LAK with a full core hole on r2SCAN geometries gives an O atom (neighbours Ga at 1.85 Å (which has 4 O), Ga at 1.91 Å (4 O), Zn at 2.07 Å (4 O), Zn at 2.36 Å (5 O)) in amorphous gallium zinc oxide with an atomic Ga:Zn ratio of 2:1 (defect-free quenched configuration #3, spectral broadening 1 eV, measured ZnO peak used as the energy calibration standard) (remark: such values missed their lab check; a learned potential made the glass) an O K-edge absorption onset at a cross section of 0.25 Mb of 532.74 eV, a center of mass of the O K-edge XAS spectrum between 528 and 548 eV of 538.47 eV, an E_peak (O K-edge XAS, peak 1 of 3) of 534.5 eV, a position of the 2nd of 3 oxygen K-edge absorption peaks of 537.6 eV and an O K-edge XANES peak position (peak 3 of 3) of 542.7 eV.
LAK with a full core hole on r2SCAN geometries predicts that an O atom (neighbours Ga at 1.80 Å (which has 4 O), Zn at 1.91 Å (4 O), Zn at 1.91 Å (4 O); 3.32 Å from the defect) at an O vacancy (charge +2; the missing O was bonded to 1 Ga and 2 Zn; nearest metals Zn at 2.5 Å, Zn at 2.5 Å, Ga at 2.8 Å, Ga at 3.1 Å and Ga at 3.4 Å) in amorphous gallium zinc oxide with an atomic Ga:Zn ratio of 1:1 (1 eV line broadening, absolute energy scale set by the measured peak of ZnO) (remark: such values missed their lab check; a learned potential made the glass; includes a lasting rearrangement of the glass) has an O K-edge absorption onset at a cross section of 0.25 Mb of 532.04 eV, a center of mass of the O K-edge XAS spectrum between 528 and 548 eV of 538.50 eV, an E_peak (O K-edge XAS, peak 1 of 3) of 534.9 eV, a position of the 2nd of 3 oxygen K-edge absorption peaks of 537.5 eV and an O K-edge XANES peak position (peak 3 of 3) of 543.0 eV.